First-principles data

Q: What does CCSD(T)//ωB97X-D3(BJ) give for the formation of the NbFCl$_2$⁺/Cl⁻ ion pair in electron collisions with free NbFCl$_3$ molecules (remark: not checked against measurements)?
A: The 0 K thermochemical limit for the reaction is 8.68 eV.

Task: estimate the vdW-DF2 result for H$_2$O on unpassivated, bare Mo(110) (intact molecule, surface coverage 0.89 nm^-2) (remark: at best metastable, as a reacted form is lower in r2SCAN+rVV10).
Answer: min. d(O–Mo), adsorbate O to surface Mo 2.41 Å

Task: estimate the r²SCAN+rVV10//rev-vdW-DF2 result for the reaction Ni(tmeda)Cl2* + Al(N(CH3)2)2* → Ni(tmeda)Cl* + Al(N(CH3)2)2Cl* on Al/Ni-terminated NiAl(110) (tmeda: tetramethylethylenediamine) (remark: this method puts whole depositions too far uphill).
Answer: reaction energy with each species adsorbed separately -1.35 eV

Q: What does optB88-vdW//rev-vdW-DF2 give for the elementary step Ru(C$_2$H$_5$)Cl(CO)$_3$* + H* → RuCl(CO)$_3$* + C$_2$H$_6$* on Ru(0001) (remark: this method puts whole depositions too far uphill; a ligand is bound by another atom than usual)?
A: The reaction energy with each species adsorbed separately is -0.45 eV.

Task: estimate the ωB97M-V//ωB97X-D3(BJ) result for the gas-phase dissociative ionization e⁻ + V(vinyl)Cl3 → VCl3 + C2H3⁺ + 2 e⁻ (remark: not checked against measurements; unsure, as CCSD(T) disagrees).
Answer: 0 K thermochemical limit for the reaction 10.42 eV

Q: What does B2GP-PLYP-D3(BJ)//ωB97X-D3(BJ) give for the gas-phase ion-pair formation e⁻ + GaMe(OAc) → Ga(OAc)⁺ + CH3⁻ + e⁻ (remark: not checked against measurements)?
A: The 0 K thermochemical limit for the reaction is 9.98 eV.

Q: What does DFT-r2SCAN give for K on Si's site in GeSi3 (space group P-4m2) (an ordered alloy, on the 2g site with 2 Si + 2 Ge neighbours at a mean 2.38 Å) (remark: may be far off, from a poor partition)?
A: The potassium Bader net charge at a total defect charge of +1 is 0.73 e and the potassium Bader net charge at a total defect charge of 0 is 0.72 e.

Task: estimate the DFT-r2SCAN result for Si3N4 (space group P63/m) (β-Si3N4-type structure, in compression along [2-1-10], other stresses relaxed) (remark: the structure may change to another form before the highest stress).
Answer: d(Si–N) of the most stretched bond at compressive strain ε$_c$ = 14.5% 1.762 Å, d(Si–N) of the most stretched bond at compressive strain ε$_c$ = 14.8% 1.761 Å, d(Si–N) of the most stretched bond at compressive strain ε$_c$ = 15% 1.762 Å, d(Si–N) of the most stretched bond at compressive strain ε$_c$ = 15.2% 1.762 Å, d(Si–N) of the most stretched bond at compressive strain ε$_c$ = 15.5% 1.763 Å and d(Si–N) of the most stretched bond at compressive strain ε$_c$ = 15.8% 1.763 Å

Task: estimate the ωB97M-V/C-PCM//B3LYP-D4 result for water attack facilitated by H3PO4(aq) on the SiN_x model cluster Si(OH)3-NHSi(OH)3 with rupture of the Si–N bond (extra explicit waters: 3, etchant: 1 M, mechanism: associative) (remark: this method missed its lab check; the change with temperature is unreliable; ωB97M-V's Si-N barriers are far below those from measured etch rates).
Answer: log10 of the reaction rate per bond in 1/s from the Eyring equation at 80 °C with 1 M etchant 2.9 and log10 of the reaction rate per bond in 1/s from the Eyring equation at 160 °C with 1 M etchant 2.5

Task: estimate the transition-state theory on ωB97M-V//r²SCAN+rVV10 result for the reaction Si3H8(g) + H* → Si2H5* + SiH4(g) (exchange with a surface group; the molecule's Si atom gives one of its own H atoms to the leaving group, and takes the surface's) at a surface Ge atom next to Ge on H-covered Si(001)-2×1 (lateral cell area of 2.36 nm²) (remark: not checked against measurements).
Answer: log₁₀ of the rate of crossing the barrier from the gas, per free site, in s⁻¹, at p = 1 Torr and T = 400 °C -9.0, log₁₀ of the rate of crossing the barrier from the gas, per free site, in s⁻¹, at p = 1 Torr and T = 600 °C -6.7, log₁₀ of the rate of crossing the barrier from the gas, per free site, in s⁻¹, at p = 1 Torr and T = 800 °C -5.2, log₁₀ of the rate of crossing the barrier from the gas, per free site, in s⁻¹, at p = 1 Torr and T = 1000 °C -4.1, log10 of the rate constant in s⁻¹ from the adsorbed state at 400 °C -1.3 and log10 of the rate constant in s⁻¹ from the adsorbed state at 600 °C 1.9

Q: What does PW6B95-D3(BJ)//ωB97X-D3(BJ) give for the reactant-side complex (gas-phase protolysis, MoO$_2$Cl$_2$ + HCOOH → MoO$_2$(HCOO)Cl + HCl) (singlet state) (remark: not checked against measurements)?
A: The enthalpy at 298 K with respect to the infinitely separated reactants is -35.6 kJ mol⁻¹.

Q: What does LAK on r²SCAN geometries give for In-substituted SiGe (F-43m, 3.7% In occupancy on the Ge site, 8.7×10²⁰ cm⁻³) (ordered alloy supercell, periodic charge-neutral doping, pristine r2SCAN lattice constants, SOC not included) (remark: the same calculation in HSE06 missed its lab check)?
A: The calculated ΔE$_g$ on doping (host-like band edges) is -0.176 eV.